Simulation summary

When a defect pair of S incorporated on the As sublattice and Sn incorporated on the Ga sublattice in zincblende GaAs is calculated with HSE06 (remark: shallow levels aren't counted), the highest stable charge state q_max is 2 e and the lower limit of the stable charge-state range is 0 e.
We ran HSE06 on Al on Ga's site next to C on N's site in wurtzite GaN [P63mc] (remark: shallow levels aren't counted) and found that its highest stable charge state q_max is 3 e and its lower limit of the stable charge-state range is -1 e.
When La on Zr's site next to a vacancy of O in monoclinic ZrO2 [P21/c] is calculated with HSE06 (remark: shallow levels aren't counted), the highest stable charge state q_max is 2 e and the lower limit of the stable charge-state range is -2 e.
When Al on Ga's site next to a vacancy of Zn in InGaZnO4 [P2/m] (an ordered alloy) is calculated with HSE06 (remark: the host may rearrange around Al_Ga–v_Zn(+1); a lower state of Al_Ga–v_Zn(+1) may be missing; Al_Ga–v_Zn can rearrange into a lower defect; shallow levels aren't counted), the highest stable charge state q_max is 1 e.
We ran HSE06 on a defect pair of a vacancy on the Zn sublattice and a vacancy on the Zn sublattice in wurtzite ZnO [P63mc] (remark: the host may rearrange around v_Zn–v_Zn(0); shallow levels aren't counted) and found that its highest stable charge state q_max is 0 e.
We ran HSE06 on a defect pair of Cl incorporated on the S sublattice and Mo incorporated on the W sublattice in 2H-WS2 (remark: shallow levels aren't counted) and found that its highest stable charge state q_max is 1 e and its lower limit of the stable charge-state range is 0 e.
We ran HSE06 on N incorporated on the S sublattice in molybdenite (MoS2) [P63/mmc] (remark: shallow levels aren't counted) and found that its highest stable charge state q_max is 0 e and its lower limit of the stable charge-state range is -1 e.
When a defect pair of substitutional S and substitutional Te in Si-I is calculated with HSE06 (remark: shallow levels aren't counted), the highest stable charge state q_max is 2 e and the lower limit of the stable charge-state range is 0 e.